Simulation summary

A substitutional Cd impurity at the Ga site (Cd_{Ga}) in GaPd5Y [P4/mmm] (sublattice concentration 1/4) was studied in HSE, where its ΔE_sub equals 2.0 eV.

Within BEEF-vdW, WPd12Sn3 [P4/mmm] (remark: doubtful: it includes the strain energy of another functional's geometry) is found to have an E_form of -0.3 eV per atom.

A substitutional Si impurity at the Sb site (Si_{Sb}) in AsCdSbSr2 [Cmc21] (sublattice concentration 1/6) was studied in mTASK, where its theoretical width of the largest electronic gap close to E_F equals 1.298 eV and its theoretical energy of the lowest unoccupied state relative to the highest occupied state equals 0.000 eV.

A neutral vacancy on the Pd sublattice (V_{Pd}) in Ni4PdPt [F-43m] (24-atom supercell, referenced to the pure elements) was studied in r²SCAN, where its formation enthalpy equals 1.7 eV.

Within GGA-PBEsol, CdSe5Sn5Te [Cm] is found to have a V/N of 26 Å³/atom.

Within r²SCAN, a neutral vacancy on the Fe sublattice (V_{Fe}) (site 3 of 6) in CoFe14Mn [Cmmm] (supercell of 32 atoms) is found to have an electronic density of states near the Fermi level (within about 0.4 eV) of 0.685 states/eV per atom, a spin polarisation in the vicinity of the Fermi level of -57.97 %, a total spin moment m_s of the cell of 82.93 μB and a maximum site-projected spin moment of 3.554 μB.

Within GGA-PBEsol, a neutral Y vacancy in Mg2YBiO6 [R3] (40-atom cell, from the pure elements) is found to have a formation enthalpy of 13.7 eV.

A substitutional Sb impurity at the Ge site (Sb_{Ge}) in natisite-type GeNa2O5Ti (sublattice concentration 1/4) was studied in r²SCAN, where its unit-cell edge length a equals 6.740 Å, its cell parameter along the c axis equals 5.172 Å, its average bond length at the dopant site (4 nearest neighbors) equals 1.963 Å and its change in average atomic volume equals 3.619 %.